Calculated properties

Calculations on orthorhombic O2Si in No. 19 with HSE06@PBE yield a computed band gap of 7.41 eV. When O2Si (amorphous, fused silica) is measured, the band gap is 8.9 eV. Calculations on orthorhombic Ga2Ru in No. 70 with HSEsol yield a computed band gap of 0.59 eV. Experimentally, it has an optical gap of 0.85 eV (298 K). With MS2, we obtain for Ba2LaAg5Te6 in C2/m a computed band gap of 0.87 eV. With HSE06, we obtain for tetragonal B2NP in No. 115 a computed band gap of 1.36 eV. With PBEsol, we obtain for tetragonal AlO6Pb2Ta in No. 123 a computed band gap of 1.41 eV. Calculations on orthorhombic HfS8Ti2V in No. 47 with PBE yield a computed band gap of 0.00 eV. With PW91, we obtain for cubic perovskite AlLaO3 a computed band gap of 3.58 eV. When AlLaO3 (perovskite) is measured, the band gap is 5.6 eV (d-state bandgap). With PBEsol, we obtain for orthorhombic O6Pb2ScTa in No. 38 (+0.5% uniaxial deformation along [001]) a computed band gap of 2.78 eV. Calculations on ThSbTe in P4/nmm (+1.5% biaxial strain in the (001) plane, other dimensions held) with LDA yield a computed band gap of 0.00 eV. Calculations on cubic F6KRbRh in No. 216 (+1.5% uniaxial deformation along [001]) with PBEsol yield a computed band gap of 0.00 eV. With B3LYP, we obtain for monoclinic GeO4Si in No. 4 ((001) in-plane biaxial strain of -0.75%) a computed band gap of 6.09 eV. Calculations on NaCl-type InSe with revPBE+D3(BJ) yield a computed band gap of 0.00 eV. Experiment gives InSe (γ, R3m) a band gap of 1.29 eV. With MS2, we obtain for tetragonal Ni2Si2Y in No. 139 a computed band gap of 0.00 eV. Calculations on cubic GaSn3 in No. 225 (under an applied pressure of 1.5 GPa) with TPSS yield a computed band gap of 0.00 eV. With PBE+U, we obtain for CrBO3 in R-3c (no spin) a computed band gap of 0.00 eV. Calculations on Zn2SeTe in P3m1 (at 8 GPa) with GLLB-SC yield a computed band gap of 1.37 eV. Experiment gives ZnSe0.5Te0.5 (alloy, F-43m) at ambient pressure a band gap of 2.3 eV. Calculations on hexagonal Ge2Sb2Te5 with vdW-DF-C09 (remark: doubtful: the k-points may have missed a band edge, or a crossing of bands) yield a computed band gap of 0.24 eV. Measurements on it find an optical gap of 0.5 eV (hexagonal). With r2SCAN, we obtain for layered hexagonal AlN in No. 194 ((10-10) in-plane biaxial strain of +1.5%) a computed band gap of 3.86 eV. In the lab, unstrained AlN (wurtzite, P63mc) shows a band gap of 6.0 eV (300 K). With PBE+D3(BJ), we obtain for trigonal HfS4V in No. 164 a computed band gap of 0.00 eV. With PBE0@PBE, we obtain for monoclinic AgF4Li in No. 14 (+3% uniaxial deformation along [100]) a computed band gap of 4.53 eV. With TPSS, we obtain for Li2TaPO6 in R3 a computed band gap of 3.69 eV. Calculations on B2 AuZn ((001) in-plane biaxial strain of -2%) with PBE yield a computed band gap of 0.00 eV. Experimentally, unstrained AuZn (CsCl type, Pm-3m) has a band gap of 0 eV (a metal, no gap). With optB88-vdW, we obtain for NaCl in P63/mmc a computed band gap of 4.35 eV. As measured, NaCl (cubic, Fm-3m) has a band gap of 8.8 eV. Calculations on orthorhombic GeNi8Si3 in No. 44 (under an applied pressure of 8 GPa) with PBE yield a computed band gap of 0.00 eV. Calculations on orthorhombic GeSiV2 in No. 47 with PBEsol yield a computed band gap of 0.00 eV. With r²SCAN0, we obtain for monoclinic C2CuLi3O6 in No. 12 (under an applied pressure of 12 GPa) a computed band gap of 4.16 eV. Calculations on tetragonal O6SnSr2Zr in No. 87 with HSE06 yield a computed band gap of 5.96 eV. Calculations on Si with HSE06 yield a computed band gap of 1.17 eV. Experiment gives it a band gap of 1.12 eV (diamond structure). With PBEsol, we obtain for rhombohedral C3Ge2Zn2 in No. 160 a computed band gap of 0.00 eV. Calculations on cubic perovskite CsF3Hg with HSE06@PBE yield a computed band gap of 2.58 eV. With PBEsol, we obtain for fluorite-type CoSi2 in Fm-3m (at 12 GPa) a computed band gap of 0.00 eV. Calculations on orthorhombic Se2Si (under biaxial strain of +1.5% in the (001) plane, other dimensions fixed) with HSE06@PBE yield a computed band gap of 2.70 eV. When unstrained Se2Si (phase not stated) is measured, the band gap is 2.4 eV.